First-principles data

scheelite-type GeO₄U | r2SCAN+U | ρ 8.47 g/cm³ | decomposition energy ΔE_d (compound minus competing phases) 2 meV per atom